Simulation summary

Zr10In3Bi3 (P-62m), (10-10) surface by r2SCAN → surface energy per unit area 1.37 J/m^2
tetragonal triiron silicide (Fe3Si) (I-42m), (100) facet by r2SCAN → surface energy per unit area 2.08 J/m^2
La2Cu2Sn (Cmmm), (010) surface by r2SCAN → surface energy per unit area 1.08 J/m^2
thallium indium sulfide-III, (0001) facet by r2SCAN+rVV10 → surface energy per unit area 0.34 J/m^2
orthorhombic In9Cd2Na3 (Immm), (103) facet by r2SCAN+rVV10 (remark: perhaps lowered by a distortion) → surface energy per unit area 0.68 J/m^2
trigonal AgErTe2 (P3m1), (11-20) facet by r2SCAN+rVV10 → surface energy per unit area 0.57 J/m^2
cubic ZrCa6O8 (Fm-3m), (311) facet by r2SCAN → surface energy per unit area 1.42 J/m^2
rhombohedral Ta6C3N (R3), (01-15) facet by r2SCAN+rVV10 → surface energy per unit area 3.41 J/m^2
tetragonal Sn2ZnBeAs4 (I-4), (102) facet by r2SCAN → surface energy per unit area 0.78 J/m^2
tetragonal SnIn4Se8 (P-4), (103) facet by r2SCAN+rVV10 → surface energy per unit area 0.60 J/m^2
Li4MgAu (P6/mmm), (10-11) surface by r2SCAN → surface energy per unit area 0.61 J/m^2
orthorhombic Ru2Ta (Pnma), (100) facet by r2SCAN+rVV10 → surface energy per unit area 3.39 J/m^2
TmRuPO (P4/nmm), (102) surface by r2SCAN → surface energy per unit area 1.42 J/m^2
hexagonal Al3Zr5C (P63/mcm), (0001) facet by r2SCAN → surface energy per unit area 1.93 J/m^2
RbMg4P3 (R-3m), (10-14) surface by r2SCAN+rVV10 → surface energy per unit area 0.61 J/m^2
MgIn2S4 (Fd-3m), (210) surface by r2SCAN+rVV10 → surface energy per unit area 0.72 J/m^2
tetragonal AuNb (P4/nmm), (101) facet by r2SCAN → surface energy per unit area 1.81 J/m^2
cubic InNi6Y12 (Im-3), (321) facet by r2SCAN → surface energy per unit area 1.20 J/m^2
RuAl3 (P42/mnm), (212) surface by r2SCAN (remark: may be polar) → surface energy per unit area 1.83 J/m^2
trigonal Co3Fe2Ge (P-3m1), (10-12) facet by r2SCAN → surface energy per unit area 2.19 J/m^2
trigonal Ti3C2 (P-3m1), (10-12) facet by r2SCAN → surface energy per unit area 1.98 J/m^2
rhombohedral In8Pd6Li (R-3), (2-1-13) facet by r2SCAN → surface energy per unit area 0.98 J/m^2
tetragonal Fe2GeSi (P4/mmm), (103) facet, no spin by r2SCAN+rVV10 → surface energy per unit area 1.94 J/m^2
Zn4Se3S (I-42m), (110) surface by r2SCAN+rVV10 → surface energy per unit area 0.59 J/m^2